DFT results

Li2MgHgF6 (space group R3) | PBEsol | elastic constant C13: 31.99 GPa | elastic constant C33: 72.25 GPa | elastic constant C44: 21.31 GPa | Poisson's ratio (Hill average): 0.307 | longitudinal speed of sound in a polycrystal: 4.040 km/s | transverse speed of sound in a polycrystal: 2.133 km/s
rhombohedral Sc2NO (space group R-3m) | PBEsol | elastic constant C13: 110.1 GPa | elastic constant C33: 365.1 GPa | elastic constant C44: 147.6 GPa | Drude plasma energy (mean over directions): 5.889 eV | Drude plasma energy (in the basal plane): 6.146 eV | Drude plasma energy (along c): 5.337 eV
Ca2PdH4 (space group I4/mmm) | vdW-DF-cx | elastic constant C13: 28.67 GPa | elastic constant C33: 102.0 GPa | elastic constant C44: 24.75 GPa | Poisson's ratio (Hill average): 0.244 | longitudinal speed of sound in a polycrystal: 5.029 km/s | transverse speed of sound in a polycrystal: 2.925 km/s
tetragonal Pd2AuMg (space group P4/mmm) | HSE06 | elastic constant C13: 122.5 GPa | elastic constant C33: 164.4 GPa | elastic constant C44: 79.85 GPa | Poisson's ratio (Hill average): 0.336 | longitudinal speed of sound in a polycrystal: 4.170 km/s | transverse speed of sound in a polycrystal: 2.074 km/s
tetragonal WTa (space group P4/nmm) | PBEsol | elastic constant C13: 188.6 GPa | elastic constant C33: 385.8 GPa | elastic constant C44: 104.4 GPa | Poisson's ratio (Hill average): 0.322 | longitudinal speed of sound in a polycrystal: 4.695 km/s | transverse speed of sound in a polycrystal: 2.408 km/s
trigonal CaBa2Se3 (space group P-3m1) | PBEsol | elastic constant C13: 31.93 GPa | elastic constant C33: 69.79 GPa | elastic constant C44: 34.02 GPa | Poisson's ratio (Hill average): 0.261 | longitudinal speed of sound in a polycrystal: 3.988 km/s | transverse speed of sound in a polycrystal: 2.269 km/s
trigonal CaMg2AsBi (space group P3m1) | PBEsol | elastic constant C13: 24.66 GPa | elastic constant C33: 73.23 GPa | elastic constant C44: 33.39 GPa | Poisson's ratio (Hill average): 0.233 | longitudinal speed of sound in a polycrystal: 4.193 km/s | transverse speed of sound in a polycrystal: 2.475 km/s
YZr2Ni (space group P4mm) | PBEsol | elastic constant C13: 65.47 GPa | elastic constant C33: 109.0 GPa | elastic constant C44: 40.61 GPa | Drude plasma energy (mean over directions): 3.809 eV | Drude plasma energy (in the basal plane): 4.029 eV | Drude plasma energy (along c): 3.327 eV
Cs2PbCl2At2 (space group I4/mmm) | PBEsol | elastic constant C13: 4.39 GPa | elastic constant C33: 24.16 GPa | elastic constant C44: 1.24 GPa | Poisson's ratio (Hill average): 0.345
InSbCl6 (space group P312) | rVV10 | elastic constant C13: 4.12 GPa | elastic constant C33: 20.36 GPa | elastic constant C44: 3.32 GPa | Poisson's ratio (Hill average): 0.311
trigonal PbGaIO6 (space group P312) | PBEsol | elastic constant C13: 60.21 GPa | elastic constant C33: 115.9 GPa | elastic constant C44: 41.65 GPa | Poisson's ratio (Hill average): 0.309 | longitudinal speed of sound in a polycrystal: 4.938 km/s | transverse speed of sound in a polycrystal: 2.595 km/s
Sc4In2AlN7 (space group R3m) | PBEsol | elastic constant C13: 100.8 GPa | elastic constant C33: 413.7 GPa | elastic constant C44: 112.2 GPa | Poisson's ratio (Hill average): 0.243 | longitudinal speed of sound in a polycrystal: 8.176 km/s | transverse speed of sound in a polycrystal: 4.766 km/s
rhombohedral MgB2GeO6 (space group R-3) | r²SCAN | elastic constant C13: 75.11 GPa | elastic constant C33: 242.8 GPa | elastic constant C44: 78.98 GPa | Poisson's ratio (Hill average): 0.237 | longitudinal speed of sound in a polycrystal: 8.816 km/s | transverse speed of sound in a polycrystal: 5.178 km/s
tetragonal ZnNiPtMg (space group I-4m2) | PBEsol | elastic constant C13: 133.4 GPa | elastic constant C33: 177.4 GPa | elastic constant C44: 92.66 GPa | Drude plasma energy (mean over directions): 6.368 eV | Drude plasma energy (in the basal plane): 5.638 eV | Drude plasma energy (along c): 7.621 eV
tetragonal GaIn2Zr (space group I4/mmm) | LDA | elastic constant C13: 50.63 GPa | elastic constant C33: 181.5 GPa | elastic constant C44: 67.93 GPa | Poisson's ratio (Hill average): 0.233 | longitudinal speed of sound in a polycrystal: 4.816 km/s | transverse speed of sound in a polycrystal: 2.842 km/s
Y2PtCu (space group P4/mmm) | PBEsol | elastic constant C13: 78.38 GPa | elastic constant C33: 147.5 GPa | elastic constant C44: 42.93 GPa | Drude plasma energy (mean over directions): 5.697 eV | Drude plasma energy (in the basal plane): 5.521 eV | Drude plasma energy (along c): 6.033 eV
tetragonal B2NP (space group P-4m2) | PBEsol | elastic constant C13: 125.7 GPa | elastic constant C33: 477.3 GPa | elastic constant C44: 237.3 GPa | Poisson's ratio (Hill average): 0.157 | Vickers hardness (empirical estimate): 31.86 GPa | longitudinal speed of sound in a polycrystal: 12.64 km/s
rhombohedral Mg3Ba3Sb2AsH3 (space group R3) | HISS | elastic constant C13: 19.33 GPa | elastic constant C33: 42.45 GPa | elastic constant C44: 30.14 GPa | Poisson's ratio (Hill average): 0.216 | longitudinal speed of sound in a polycrystal: 4.020 km/s | transverse speed of sound in a polycrystal: 2.420 km/s
hexagonal MgBaOS (space group P63mc) | PBEsol+U | elastic constant C13: 42.19 GPa | elastic constant C33: 77.01 GPa | elastic constant C44: 29.24 GPa | Poisson's ratio (Hill average): 0.314 | longitudinal speed of sound in a polycrystal: 4.795 km/s | transverse speed of sound in a polycrystal: 2.499 km/s
Rb2TeO4 (space group I4/mmm) | HSE06 | elastic constant C13: 20.96 GPa | elastic constant C33: 59.51 GPa | elastic constant C44: 16.77 GPa | Poisson's ratio (Hill average): 0.231 | longitudinal speed of sound in a polycrystal: 4.475 km/s | transverse speed of sound in a polycrystal: 2.647 km/s
rhombohedral ZnPdLa2O6 (space group R-3) | r²SCAN | elastic constant C13: 116.1 GPa | elastic constant C33: 245.6 GPa | elastic constant C44: 62.86 GPa | Poisson's ratio (Hill average): 0.333 | longitudinal speed of sound in a polycrystal: 5.862 km/s | transverse speed of sound in a polycrystal: 2.933 km/s
rhombohedral RbIBr2 (space group R-3m) | AM05 | elastic constant C13: 5.82 GPa | elastic constant C33: 16.91 GPa | elastic constant C44: 4.80 GPa | Poisson's ratio (Hill average): 0.339 | longitudinal speed of sound in a polycrystal: 1.996 km/s | transverse speed of sound in a polycrystal: 0.984 km/s
hexagonal PtLaP (space group P-6m2) | HSE06 | elastic constant C13: 67.59 GPa | elastic constant C33: 170.9 GPa | elastic constant C44: 50.61 GPa | Poisson's ratio (Hill average): 0.302 | longitudinal speed of sound in a polycrystal: 4.546 km/s | transverse speed of sound in a polycrystal: 2.422 km/s
tetragonal In2Co (space group P4/mmm) | PBEsol | elastic constant C13: 65.27 GPa | elastic constant C33: 227.4 GPa | elastic constant C44: 42.91 GPa | Drude plasma energy (mean over directions): 5.155 eV | Drude plasma energy (in the basal plane): 5.598 eV | Drude plasma energy (along c): 4.128 eV